crystal	space group	system	theory	remark	result	measured
PbSbO2Br	I4mm	-	PBE	-	lattice constant a 3.932 Å; lattice constant c 13.31 Å; density 7.117 g/cm³; mean distance to the nearest neighbour 2.474 Å; shortest distance between two atoms 2.186 Å	-
RhRu₅	Pmm2	Ag substituting for Rh (Ag_Rh), 12.5% Ag	r²SCAN	-	density of states within about 0.4 eV of the Fermi level 0.866 states/eV per atom	-
TiO₂	P3₁21	(101̄1) facet, 7.8 Å film	MACE-MPA-0 (machine-learned potential)	-	surface energy 0.3 J/m2	TiO2 (rutile, P42/mnm): mean surface energy = 2.2 J/m² (surface enthalpy)
Ta₃CN₂	Amm2	(010) facet, 9.2 Å film	PW91	doubtful: it includes the strain energy of another functional's geometry	surface energy 3.3 J/m2	-